compound & space group & case & functional & remark & result \\
\hline
SiZr2 & I4/mcm & strontium on the zirconium site, substitution level 1/16 & hybrid DFT (HSE06) & doubtful: it includes the strain energy of another functional's geometry & substitution energy E_sub 3.74 eV \\
Cd4S4TeZn (100) & I-4m2 & 6.2 Å slab & DFT (r2SCAN) & - & ionization energy 5.32 eV \\
Heusler MnCo2Si & Fm-3m & Be substituting for Co, 1 in 16 & PBEsol+DMFT & - & largest paramagnetic-state d-shell local moment at long times 3.273 μB; highest instantaneous on-site magnetic moment of the d electrons 3.478 μB \\
Si4C3Ge & Pm & - & SCAN & - & near-Fermi-level density of states (DOS, window half-width ≈ 0.4 eV) 0.083 states/eV per atom \\
Mo8TaTi3 (001) & Immm & 4.8 Å slab & hybrid DFT (HSE06) & - & work function φ 3.74 eV \\
AlNY3 & Cmcm & neutral yttrium vacancy (15-fold site), 30-atom simulation cell, with respect to the elemental phases & PET-OMAD-S (machine-learned potential) & - & E_form 2.69 eV \\
FeB-type HfSi & Pnma & - & rev-vdW-DF2 & - & near-Fermi-level density of states (DOS, window half-width ≈ 0.2 eV) 0.214 states/eV per atom \\
AsB4P3 & P-43m & - & DFT (PBEsol) & doubtful & average high-frequency dielectric constant 9.541; long-wavelength refractive index n∞ averaged over polarisation directions 3.089 \\
Al2MnPd & P4/mmm & - & PET-OMat-S (machine-learned potential) & - & mean atomic volume 13.9 A^3/atom \\
AlGaSe4Te & I-4 & - & DFT (LDA) & - & effective mass of electrons 0.21 m0 \\
MgPd2Sc3 & - & (110)-oriented film, thickness ~12 Å, Zn replacing the outermost Mg atoms & GAM & - & near-Fermi-level density of states (DOS, window half-width ≈ 0.2 eV) 1.007 states/eV per atom \\
CuLa3 (100) & Imm2 & 5.4 Å slab & hybrid DFT (HSE06) & - & work function φ 3.02 eV \\
Cl6Na2SnSr & R3 & - & hybrid DFT (HSE06) & - & computed largest spacing between adjacent energy levels near the Fermi level 4.717 eV; computed HOMO-LUMO energy gap ΔEHL 4.717 eV \\
Ni3V & Pmmn & - & hybrid DFT (HSE06) & doubtful: it includes the strain energy of another functional's geometry & E_f -0.11 eV per atom \\
S4SnV & Pmn2_1 & 2D slab, 2-layer & BEEF-vdW & doubtful: the cells may differ in a second way, such as a distortion that only some of them made, so their differences needn't come from the stated change & work function φ 6.41 eV \\
BaO3Zr & I4/mcm & titanium on the barium site, substitution level 1/6 & r²SCAN+D3(BJ) & doubtful: it includes the strain energy of another functional's geometry & substitution energy E_sub 3.67 eV \\